GW (G0W0 from r2SCAN) run on GaInSSe [R3m], Co_In (next to 1 Ga and 3 S), x_Co = 12.5% finished: calculated widest gap near the Fermi level = 0.929 eV, calculated gap between filled and empty levels = 0.380 eV
optB88-vdW run on Na3Ca3InP4 [P63mc], neutral P vacancy (4-fold site), 44-atom cell (remark: doubtful: the moment doesn't fit the electron count, so bands are partly filled on this k-mesh) finished: calculated widest gap near the Fermi level = 1.097 eV, calculated gap between filled and empty levels = 0.000 eV
mBEEF run on Pt2TiS5Se [P3m1], I_Se, 1 out of 4 finished: calculated widest gap near the Fermi level = 0.416 eV, calculated gap between filled and empty levels = 0.000 eV
DFT (r2SCAN) run on AgMgP [F-43m], neutral Va_Mg, 24-atom supercell finished: calculated widest gap near the Fermi level = 0.477 eV, calculated gap between filled and empty levels = 0.000 eV